Pd6B (C2/c) | PBEsol | near-Fermi-level density of states (DOS, window half-width ≈ 0.4 eV): 0.996 states/eV per atom
TiSi2 (C2/c), substitutional Be impurity at the Si site (12-fold site), 1/20 substitution | SCAN+rVV10 | near-Fermi-level density of states (DOS, window half-width ≈ 0.4 eV): 0.249 states/eV per atom
Au2CuSn3 (P312), neutral Cu vacancy, periodic cell with 36 atoms | SCAN+rVV10 | near-Fermi-level density of states (DOS, window half-width ≈ 0.4 eV): 0.368 states/eV per atom
Pd4NiCuSn2 (Pmmm), neutral Pd-on-Sn antisite, 32-atom cell | HSE12s | near-Fermi-level density of states (DOS, window half-width ≈ 0.4 eV): 0.260 states/eV per atom